- wurtzite GaN (space group P63mc), Li on Ga's site next to Mn on Ga's site, in its lowest form at each charge: HSE (remark: not checked against measurements) variation in defect formation energy with Fermi level at the top of the valence band, charge state -1, isotropic volume change of -1.5% 6 meV, variation in defect formation energy with Fermi level at the top of the valence band, charge state -1, isotropic volume change of +1.5% -17 meV, change in defect formation energy at -2% biaxial strain in the (001) plane for charge state -1, with the Fermi level at the VBM 13 meV, change in defect formation energy at +2% biaxial strain in the (001) plane for charge state -1, with the Fermi level at the VBM -257 meV, strain-induced shift in formation energy for the lowest-energy defect orientation, uniaxial stress along [100], -1% strain, q = -1, EF = E_VBM -50 meV, strain-induced shift in formation energy for the lowest-energy defect orientation, uniaxial stress along [100], +1% strain, q = -1, EF = E_VBM -80 meV
- zinc-blende GaP (space group F-43m), Re on Ga's site, in its lowest form at each charge: HSE (remark: not checked against measurements) change in defect formation energy at -1.5% volumetric strain under hydrostatic deformation, charge state 0 -15 meV, change in defect formation energy at +1.5% volumetric strain under hydrostatic deformation, charge state 0 16 meV, change in defect formation energy at -2% biaxial strain in the (001) plane, most favorable orientation, charge state 0 -25 meV, change in defect formation energy at +2% biaxial strain in the (001) plane, most favorable orientation, charge state 0 22 meV, formation enthalpy change of the defect in charge state 0 with uniaxial loading along [110] to -1% strain, preferred orientation -6 meV, formation enthalpy change of the defect in charge state 0 with uniaxial loading along [110] to +1% strain, preferred orientation 5 meV
- cubic gallium(III) arsenide, gallium monovacancy next to silicon incorporated on the gallium sublattice, lowest-energy structure taken separately for each charge: HSE (remark: the spin is unsure) change in defect formation energy at -1.5% volumetric strain under hydrostatic deformation, charge state 0 -121 meV, change in defect formation energy at +1.5% volumetric strain under hydrostatic deformation, charge state 0 96 meV, change in defect formation energy at -2% biaxial strain in the (001) plane, most favorable orientation, charge state 0 -306 meV, change in defect formation energy at +2% biaxial strain in the (001) plane, most favorable orientation, charge state 0 48 meV, formation enthalpy change of the defect in charge state 0 with uniaxial loading along [110] to -1% strain, preferred orientation -73 meV, formation enthalpy change of the defect in charge state 0 with uniaxial loading along [110] to +1% strain, preferred orientation -10 meV
- ZB indium(III) phosphide, phosphorus monovacancy next to silicon incorporated on the indium sublattice, lowest-energy structure taken separately for each charge: HSE variation in defect formation energy with Fermi level at the top of the valence band, charge state +1, isotropic volume change of -1.5% -153 meV, E_f(ε) − E_f(0) for charge state q = +1 with EF at the VBM, biaxial strain ε = -2% in the (001) plane, most favorable orientation -230 meV, strain-induced shift in formation energy for the lowest-energy defect orientation, uniaxial stress along [110], -1% strain, q = +1, EF = E_VBM -84 meV, strain-induced shift in formation energy for the lowest-energy defect orientation, uniaxial stress along [110], +1% strain, q = +1, EF = E_VBM 23 meV